Ba2AuZn3Sn4 in P-4m2 by r²SCAN -> avg. Bader charge (Ba) 1.26 e, avg. Bader charge (Au) -0.93 e, avg. Bader charge (Zn) -0.11 e, avg. Bader charge (Sn) -0.31 e
MnNiIr2 in I-4m2 by r²SCAN -> per-atom electron population of the occupied Mn(3d) states 5.6, centroid of the occupied Mn 3d PDOS (EF = 0) -2.98 eV, per-atom electron population of the occupied Ni(3d) states 8.8, centroid of the occupied Ni 3d PDOS (EF = 0) -2.12 eV, per-atom electron population of the occupied Ir(5d) states 8.0, centroid of the occupied Ir 5d PDOS (EF = 0) -3.64 eV